Compound; Space group; Case; Method; Remark; Result
Au3CuSn4; P2/m; -; r2SCAN meta-GGA; -; N(E) within ~0.2 eV of E_F 0.314 states/eV per atom
TiSnS2Se2; -; sheet; DFT-LDA; -; N(E) within ~0.2 eV of E_F 0.204 states/eV per atom
CaZrPd4P4; C2/m; +1% biaxial strain in the (100) plane; GGA-PBEsol; -; N(E) within ~0.2 eV of E_F 0.343 states/eV per atom
orthorhombic Ti₂MoN₃; Immm; -; r2SCAN meta-GGA; -; N(E) within ~0.2 eV of E_F 0.438 states/eV per atom
orthorhombic Co₂PtAl; Pmmm; -0.8% equibiaxial strain in (100); GGA-PBEsol; -; "N(E) within ~0.2 eV of E_F 1.161 states/eV per atom; ⟨v_F⟩ 2.323 10⁵ m/s; near-E_F spin polarization -61.75 %; largest local spin magnetic moment μ_spin 1.129 Bohr magnetons; energy relative to the unstrained structure 2.225 meV/atom; ⟨σ_∥⟩ (tension positive) -3.593 GPa"
Sc2In; P63/mmc; on the lattice of Y2In; GGA-PBEsol; -; N(E) within ~0.2 eV of E_F 1.477 states/eV per atom
tetragonal InLiO; P4/mmm; at 2.5 GPa; GGA-PBEsol; -; N(E) within ~0.2 eV of E_F 0.145 states/eV per atom
cubic Ca₃SrS; Pm3̄m; -; AM05; doubtful; N(E) within ~0.2 eV of E_F 0.719 states/eV per atom
tetragonal NiCu; I4₁/amd; -; DFT-LDA; doubtful; N(E) within ~0.2 eV of E_F 1.141 states/eV per atom
tetragonal Co₂NiIn; I4/mmm; -; rSCAN; -; "N(E) within ~0.2 eV of E_F 0.774 states/eV per atom; ⟨v_F⟩ 3.519 10⁵ m/s; near-E_F spin polarization -56.81 %; largest local spin magnetic moment μ_spin 1.839 Bohr magnetons"
cubic RuCo₂Al; Fm3̄m; -; GGA-PBE; -; "N(E) within ~0.2 eV of E_F 0.712 states/eV per atom; ⟨v_F⟩ 3.202 10⁵ m/s; near-E_F spin polarization -18.01 %; largest local spin magnetic moment μ_spin 1.499 Bohr magnetons"
tetragonal Pb₂TiMnO₆; P4/mmm; -; PBE+rVV10L; -; "N(E) within ~0.2 eV of E_F 0.123 states/eV per atom; near-E_F spin polarization 90.70 %; largest local spin magnetic moment μ_spin 2.622 Bohr magnetons"